Task: estimate the r²SCAN result for rhombohedral SrCuF₆ (R3̄m).
Answer: density of electronic states g(E) within roughly 0.2 eV on either side of the Fermi level 0.300 states/eV per atom, spin polarisation in the vicinity of the Fermi level 99.15 % and largest atomic spin magnetic moment 0.628 μB

Task: estimate the OFR2 result for tetragonal Mo₈Ni (I4/mmm).
Answer: density of electronic states g(E) within roughly 0.2 eV on either side of the Fermi level 1.054 states/eV per atom

Q: What does N12 give for Fe7Pd (I4/mmm) (on the lattice of Fe7Ni)?
A: The density of electronic states g(E) within roughly 0.2 eV on either side of the Fermi level is 1.187 states/eV per atom, the spin polarisation in the vicinity of the Fermi level is -2.55 % and the largest atomic spin magnetic moment is 2.405 μB.

Task: estimate the GGA-PBEsol result for tetragonal RuPt₃Al₄ (P4/mmm).
Answer: density of electronic states g(E) within roughly 0.2 eV on either side of the Fermi level 0.271 states/eV per atom

Q: What does MS0 give for tetragonal Mo₈Ir (I4/mmm)?
A: The density of electronic states g(E) within roughly 0.2 eV on either side of the Fermi level is 0.928 states/eV per atom.

Q: What does r²SCAN give for monoclinic Ga₃BN₃Sb (Cm) (9 GPa)?
A: The density of electronic states g(E) within roughly 0.2 eV on either side of the Fermi level is 0.202 states/eV per atom.

Q: What does r²SCAN give for tetragonal Ti₄IrCo (P4/mmm) (+1.2% shear, axes [100] and [001])?
A: The density of electronic states g(E) within roughly 0.2 eV on either side of the Fermi level is 0.548 states/eV per atom and the spin polarisation in the vicinity of the Fermi level is 4.31 %.

Q: What does v2-sregTM give for tetragonal NbRhNi₂ (P4/mmm)?
A: The density of electronic states g(E) within roughly 0.2 eV on either side of the Fermi level is 0.519 states/eV per atom and the average Fermi velocity is 2.322 10⁵ m/s.

Q: What does GGA-PBEsol give for orthorhombic Ni₂VSi (Pmc2₁)?
A: The density of electronic states g(E) within roughly 0.2 eV on either side of the Fermi level is 0.837 states/eV per atom.

Q: What does HSE give for monoclinic RuNi₂Cu₃ (Pm) (ε_biax = -1% in the (010) plane)?
A: The density of electronic states g(E) within roughly 0.2 eV on either side of the Fermi level is 0.460 states/eV per atom.

Task: estimate the r²SCAN result for PtAgCuAl (Pmmm) (+0.75% shear strain between [010] and [100]).
Answer: density of electronic states g(E) within roughly 0.2 eV on either side of the Fermi level 0.350 states/eV per atom, average Fermi velocity 7.555 10⁵ m/s, E(ε) − E(0) 0.249 meV/atom and shear component of the stress tensor 0.737 GPa

Q: What does HSE give for tetragonal MgLa₂CoAg (P4/mmm)?
A: The density of electronic states g(E) within roughly 0.2 eV on either side of the Fermi level is 0.424 states/eV per atom.

Task: estimate the DFT-LDA result for cubic RhCu₇ (Fm3̄m) (ε_biax = +2% in the (001) plane).
Answer: density of electronic states g(E) within roughly 0.2 eV on either side of the Fermi level 0.435 states/eV per atom, E(ε) − E(0) 3.746 meV/atom and average in-plane stress (tensile positive) 2.580 GPa

Task: estimate the r²SCAN-L result for monoclinic AsAl₃N₃Sb (Cm) (in the InAl₃N₃Sb lattice).
Answer: density of electronic states g(E) within roughly 0.2 eV on either side of the Fermi level 0.106 states/eV per atom

Task: estimate the DFT-LDA result for monoclinic CoTi₂S₄ (C2/m).
Answer: density of electronic states g(E) within roughly 0.2 eV on either side of the Fermi level 0.607 states/eV per atom

Q: What does r²SCAN give for monoclinic Ni₃AgSn₃ (Cm)?
A: The density of electronic states g(E) within roughly 0.2 eV on either side of the Fermi level is 0.483 states/eV per atom.